Q: What does r2SCAN+rVV10 give for the band of the C-H stretch of CH3 bonded to N (the higher in wavenumber of 2 such; one mode per cell) at the reacting site after the step SiMe3(NMe2) → SiMe3* + NMe2* on Ru(0001), with a quarter layer of O in hcp hollows (2×2) (1.0 nm² cell) (remark: such values missed their lab check in r2SCAN+rVV10; the product may have lower forms)?
A: The harmonic frequency is 2983 1/cm, the anharmonic frequency (Morse estimate) is 2850 1/cm and the harmonic vibrational frequency upon H-to-D isotopic substitution is 2170 1/cm.

Task: estimate the ωB97X-D3(BJ) result for an intermediate in the gas-phase ligand metathesis WH$_{2}$Cl$_{4}$ + BH$_{3}$ → WH$_{3}$Cl$_{3}$ + BH$_{2}$Cl (2S+1 = 1, both reactant-side and product-side bonds present).
Answer: W–Cl distance (bond broken in the reaction) 2.49 Å, W-Cl MBO (bond broken on reaction) 0.47, B–H distance (bond broken in the reaction) 1.35 Å, B-H MBO (bond broken on reaction) 0.45, separation of the tungsten and hydrogen atoms between which the reaction forms a bond 1.84 Å and W-H Mayer bond order (bond formed by the reaction) 0.46

Task: estimate the r2SCAN meta-GGA result for the 12 O atoms (those within 4 Å of the defect) at an O vacancy (charge 0; the missing O was bonded to 2 In and 2 Ga; nearest metals Ga at 1.6 Å, In at 2.1 Å, Ga at 2.2 Å, In at 2.4 Å and Ga at 3.4 Å) in amorphous oxide of In and Ga in the atomic ratio 2:1 (remark: not checked against measurements; a learned potential made the glass; the structure isn't a minimum in HSE06).
Answer: site-averaged initial-state O 1s CLBE shift relative to the same sites without the defect 0.07 eV

Task: estimate the r2SCAN meta-GGA result for an O atom (bonded to 1 Ga and 3 Zn; 3.62 Å from the defect) at an O vacancy (charge +2; the missing O was bonded to 1 Ga and 3 Zn; nearest metals Zn at 2.3 Å, Zn at 2.5 Å, Zn at 2.6 Å, Ga at 2.8 Å and Zn at 3.2 Å) in a-InGaZnO (In:Ga:Zn = 1:3:6) (remark: such values missed their lab check; a learned potential made the glass; includes a lasting rearrangement of the glass).
Answer: ¹⁷O NMR quadrupolar coupling parameter C_Q 1.83 MHz and EFG asymmetry parameter η 0.68